Crystal	Symmetry	Case	Method	Remark	Result	experiment
Pt5AlSi	P4/mmm, #123	(0 0 1) surface plane	r2SCAN meta-GGA	-	surface energy 2.05 J/m2	-
Nb3Sb	Pm-3n, #223	(1 1 1) surface plane	r2SCAN meta-GGA	-	surface energy 2.16 J/m2	-
WB2	R-3m, #166	-	DFT (PBEsol)	-	shear modulus 249 GPa; Young's modulus 598 GPa	-
Na5WSbSe8	C2, #5	-	HSE06 hybrid DFT	-	theoretical least direct gap 1.97 eV	-
Cs2KTlW2S8	Pmc21	-	HSE06+D3	-	theoretical band gap 2.82 eV	-
Ti7O6N2	Fm-3m	-	r2SCAN meta-GGA	-	density 5.18 g/cm³; energy above competing phases 76 meV/atom; cohesive energy 6.58 eV/atom; states at Fermi level 0.48 per eV per atom	-
ZnIn2TiO6	Pmmn	-	r2SCAN meta-GGA	-	bulk modulus 177 GPa	-
NiBi3	Pnma, #62	-	r2SCAN meta-GGA	-	magnetic moment 0.00 μB/atom	-
Hf2BAsO8	C2, #5	-	r2SCAN meta-GGA	-	magnetic moment 0.00 μB/atom	-
Ti2Si3As	Cmcm, #63	-	r2SCAN meta-GGA	-	formation energy -0.61 eV/atom	-
Ca3Mg5F16	C2/c, #15	-	r²SCAN+rVV10	-	formation energy -4.01 eV/atom	-
SrPtSiO5	C2/c, #15	-	r2SCAN meta-GGA	-	volume 12.3 Å³/atom	-
CuHfRuNb7O21	P1	-	r2SCAN meta-GGA	-	magnetic moment 0.00 μB/atom	-
Bi2Te3	P-3c1	-	optB86b-vdW	-	formation energy -0.20 eV/atom	Bi2Te3 (trigonal, R-3m): formation enthalpy -79 kJ/mol
LiLa4Ni	F-43m, #216	-	r2SCAN meta-GGA	-	largest atomic moment 0.02 μB; magnetisation 0.01 T; size of the spin polarisation at Fermi level 1 %	-
Cu3AlSiSe5	Cc, #9	-	HSE06 hybrid DFT	-	magnetic moment 0.00 μB/atom	-
Ba2Sc4Os2SnGe	P4/nmm, #129	-	DFT (PBEsol)	-	density 6.99 g/cm³; energy above competing phases -1 meV/atom; states at Fermi level 0.13 per eV per atom	-
Pb4Hf9N6	R-3m, #166	-	r2SCAN meta-GGA	-	density 13.41 g/cm³; energy above competing phases 93 meV/atom; cohesive energy 6.30 eV/atom; states at Fermi level 0.34 per eV per atom	-
Co8AlTi3TcSi16O51	P1, #1	-	r²SCAN+U+rVV10	-	formation energy -2.59 eV/atom	-
Ni8PdPt3Ir4O32	P2	(010) surface	r2SCAN meta-GGA	-	surface energy 1.40 J/m2	-
Co3NiPt5	I4mm	-	r2SCAN meta-GGA	-	shear modulus 101 GPa; Young's modulus 265 GPa	-
LiCa6LaTi8O24	Pm, #6	-	r2SCAN meta-GGA	-	bulk modulus 160 GPa	-
Ba3SrRu2O9	P6_3/mmc, #194	(0001) surface plane	r2SCAN meta-GGA	perhaps lowered by a distortion	surface energy 0.88 J/m2	-
CuSi2P3	Cc	-	HSE06 hybrid DFT	-	theoretical least direct gap 0.98 eV; density 3.28 g/cm³	-